Computed values

Compound  Theory  d(Si–Br) at the transition state for the bond being cleaved [Å]  Magnitude of the TS imaginary frequency with the slab atoms held fixed [cm^-1]  net Bader charge of the adsorbate at the transition state [e]  ΔE_ZPE‡ for the forward reaction [eV]
the reaction SiBrCl2* → SiCl2* + Br* on Si-terminated HfSi(210) (axes b < c < a)  rev-vdW-DF2  2.98  74  -0.92  -0.01